- KLiTe (space group P-6m2): r²SCAN computed lowest direct bandgap 2.722 eV